compound; symmetry; method; cell volume per atom [Å^3/atom]
GeSi2; P3m1; GGA-PBE; 21.4